Calculated properties

When the gas-phase dissociative ionization e⁻ + InEt2(hmds) → InEt(hmds) + C2H5⁺ + 2 e⁻ (hmds: bis(trimethylsilyl)amido) is calculated with ωB97M-V//ωB97X-D3(BJ) (remark: not checked against measurements), the thermodynamic threshold energy at 0 K is 10.51 eV.

We ran ωB97M-V//ωB97X-D3(BJ) on the gas-phase dissociative ionization e⁻ + SiMe(OMe)3 → Si(OMe)3 + CH3⁺ + 2 e⁻ (remark: not checked against measurements) and found that its thermodynamic threshold energy at 0 K is 13.97 eV.

We ran ωB97M-V//ωB97X-D3(BJ) on the gas-phase dissociative electron attachment e⁻ + 1-C6H12 → CH2CHCH2CH2 + C2H5⁻ (parent molecule: 1-hexene) (remark: not checked against measurements) and found that its thermodynamic threshold energy at 0 K is 3.97 eV.

When the gas-phase dissociative electron attachment e⁻ + nBuOH → CH3CH2CH2CHOH⁻ + H (parent molecule: 1-butanol) is calculated with B2GP-PLYP-D3(BJ)//ωB97X-D3(BJ) (remark: not checked against measurements), the thermodynamic threshold energy at 0 K is 4.12 eV.

When the gas-phase dissociative ionization e⁻ + GeCl2(PMe3) → GeCl2 + PMe3⁺ + 2 e⁻ is calculated with B2GP-PLYP-D3(BJ)//ωB97X-D3(BJ) (remark: not checked against measurements), the thermodynamic threshold energy at 0 K is 8.90 eV.

We ran B2GP-PLYP-D3(BJ)//ωB97X-D3(BJ) on the gas-phase ion-pair formation e⁻ + [TaF5]2 → TaF5⁺ + TaF5⁻ + e⁻ (remark: not checked against measurements) and found that its thermodynamic threshold energy at 0 K is 13.60 eV.

When the gas-phase dissociative electron attachment e⁻ + SnMe3(dmae) → SnMe2(dmae)⁻ (rearranged) + CH3 (dmae: 2-dimethylaminoethoxo) is calculated with r²SCAN-D4//ωB97X-D3(BJ) (remark: not checked against measurements), the thermodynamic threshold energy at 0 K is 0.78 eV.

When the gas-phase dissociative ionization e⁻ + BH3(py) → BH3⁺ + pyridine + 2 e⁻ (py: pyridine) is calculated with r²SCAN-D4//ωB97X-D3(BJ) (remark: not checked against measurements), the thermodynamic threshold energy at 0 K is 13.19 eV.

When the gas-phase dissociative electron attachment e⁻ + Mo(allyl)(CO) → Mo(CO)⁻ + allyl is calculated with PBE0-D3(BJ)//ωB97X-D3(BJ) (remark: not checked against measurements; a ground state's spin is unsure), the thermodynamic threshold energy at 0 K is 2.12 eV.

When the gas-phase dissociative ionization e⁻ + IrCl2Br2 → IrClBr2⁺ + Cl + 2 e⁻ is calculated with CCSD(T)//ωB97X-D3(BJ) (remark: not checked against measurements; a ground state's spin is unsure), the thermodynamic threshold energy at 0 K is 11.47 eV.

We ran PBE0-D3(BJ)//ωB97X-D3(BJ) on the gas-phase dissociative electron attachment e⁻ + VCl3(NMe2) → VCl2(NMe2)⁻ + Cl (remark: not checked against measurements) and found that its thermodynamic threshold energy at 0 K is 1.59 eV.

When dissociative electron ionisation of an isolated MoCl₄Br molecule giving neutral MoCl₃Br, Cl⁺ and 2 outgoing electrons is calculated with ωB97M-V//ωB97X-D3(BJ) (remark: not checked against measurements), the thermodynamic threshold energy at 0 K is 14.67 eV.

When the gas-phase electron-impact dissociative ionization e + Ti(SiCl₃)Cl₃ → Ti(SiCl₃)Cl₂⁺ + Cl + 2e is calculated with ωB97M-V//ωB97X-D3(BJ) (remark: not checked against measurements; a ground state's spin is unsure), the thermodynamic threshold energy at 0 K is 11.63 eV.

We ran ωB97M-V//ωB97X-D3(BJ) on the gas-phase ion-pair formation e⁻ + c-C4HF7 → C4HF6⁺ (SMILES F[C]1C(F)C(F)(F)C1(F)F) + F⁻ + e⁻ (parent molecule: heptafluorocyclobutane) (remark: not checked against measurements) and found that its thermodynamic threshold energy at 0 K is 11.04 eV.

When the gas-phase ion-pair formation e⁻ + AsH2(SiMe3) → AsH2⁻ + SiMe3⁺ + e⁻ is calculated with ωB97M-V//ωB97X-D3(BJ) (remark: not checked against measurements), the thermodynamic threshold energy at 0 K is 7.85 eV.

When Lu–Cl bond cleavage on electron attachment to gas-phase LuCl giving Cl⁻ and neutral Lu is calculated with B2GP-PLYP-D3(BJ)//ωB97X-D3(BJ) (remark: not checked against measurements; includes a large, rough spin-orbit shift; an atom's spin-orbit lowering may be too small), the thermodynamic threshold energy at 0 K is 2.21 eV.

We ran PBE0-D3(BJ)//ωB97X-D3(BJ) on the gas-phase dissociative ionization e⁻ + Si(CH2tBu)F3 → SiF3 + CH2tBu⁺ (rearranged) + 2 e⁻ (remark: not checked against measurements) and found that its thermodynamic threshold energy at 0 K is 10.49 eV.

When the gas-phase dissociative electron attachment e⁻ + SnCpCl3 → SnCl3⁻ + Cp is calculated with PBE0-D3(BJ)//ωB97X-D3(BJ) (remark: not checked against measurements), the thermodynamic threshold energy at 0 K is -1.86 eV.

When the OAc⁻ + Ga(OAc)₂ fragmentation channel in DEA to gaseous Ga(OAc)₃ is calculated with ωB97M-V//ωB97X-D3(BJ) (remark: not checked against measurements), the thermodynamic threshold energy at 0 K is 1.43 eV.

We ran ωB97M-V//ωB97X-D3(BJ) on the gas-phase ion-pair formation e⁻ + PtOCl2 → PtOCl⁺ + Cl⁻ + e⁻ (remark: not checked against measurements; a ground state's spin is unsure) and found that its thermodynamic threshold energy at 0 K is 9.02 eV.

We ran B2GP-PLYP-D3(BJ)//ωB97X-D3(BJ) on the electron-induced dipolar dissociation of gaseous HfFCl into Cl⁻ and HfF⁺ (remark: not checked against measurements) and found that its thermodynamic threshold energy at 0 K is 8.70 eV.

When the gas-phase dissociative electron attachment e⁻ + Hf(CF3)(OMe)3 → Hf(OMe)3⁻ + CF3 is calculated with PBE0-D3(BJ)//ωB97X-D3(BJ) (remark: not checked against measurements), the thermodynamic threshold energy at 0 K is 3.05 eV.

We ran PBE0-D3(BJ)//ωB97X-D3(BJ) on the gas-phase dissociative ionization e⁻ + SnCl2(py) → SnCl2 + pyridine⁺ + 2 e⁻ (py: pyridine) (remark: not checked against measurements) and found that its thermodynamic threshold energy at 0 K is 9.96 eV.

We ran r²SCAN-D4//ωB97X-D3(BJ) on the gas-phase dissociative ionization e⁻ + TaCl3(OEt) → TaCl2(OEt)⁺ + Cl + 2 e⁻ (remark: not checked against measurements) and found that its thermodynamic threshold energy at 0 K is 11.09 eV.

We ran ωB97M-V//ωB97X-D3(BJ) on the gas-phase dissociative electron attachment e⁻ + nOctSH → CH3CH2CH2CH2CH2CH2CH2CHSH⁻ + H (parent molecule: 1-octanethiol) (remark: not checked against measurements) and found that its thermodynamic threshold energy at 0 K is 3.30 eV.

We ran r²SCAN-D4//ωB97X-D3(BJ) on the gas-phase dissociative ionization e⁻ + Si(allyl)Me3 → SiMe3 + allyl⁺ + 2 e⁻ (remark: not checked against measurements) and found that its thermodynamic threshold energy at 0 K is 11.19 eV.

We ran ωB97M-V//ωB97X-D3(BJ) on the gas-phase dissociative electron attachment e⁻ + BMe3(NMe3) → BMe2(NMe3) + CH3⁻ (remark: not checked against measurements) and found that its thermodynamic threshold energy at 0 K is 4.09 eV.

We ran ωB97M-V//ωB97X-D3(BJ) on the gas-phase dissociative ionization e⁻ + MoMe(CO)2 → Mo(CO)2 + CH3⁺ + 2 e⁻ (remark: not checked against measurements; a ground state's spin is unsure) and found that its thermodynamic threshold energy at 0 K is 12.32 eV.

When the gas-phase dissociative electron attachment e⁻ + PdCp(OH) → PdCp⁻ (rearranged) + OH is calculated with B2GP-PLYP-D3(BJ)//ωB97X-D3(BJ) (remark: not checked against measurements; a ground state's spin is unsure), the thermodynamic threshold energy at 0 K is 1.18 eV.

We ran ωB97M-V//ωB97X-D3(BJ) on the electron-induced dipolar dissociation of gaseous TiCl(NH₂)₂ into Cl⁻ and Ti(NH₂)₂⁺ (remark: not checked against measurements) and found that its thermodynamic threshold energy at 0 K is 7.77 eV.

We ran B2GP-PLYP-D3(BJ)//ωB97X-D3(BJ) on the gas-phase dissociative ionization e⁻ + Zr(OEt)4 → Zr(OEt)3 + OEt⁺ (rearranged) + 2 e⁻ (remark: not checked against measurements) and found that its thermodynamic threshold energy at 0 K is 11.21 eV.

We ran PBE0-D3(BJ)//ωB97X-D3(BJ) on the gas-phase ion-pair formation e⁻ + SiH2(OiPr) → SiH2⁻ + OiPr⁺ (rearranged) + e⁻ (remark: not checked against measurements) and found that its thermodynamic threshold energy at 0 K is 8.22 eV.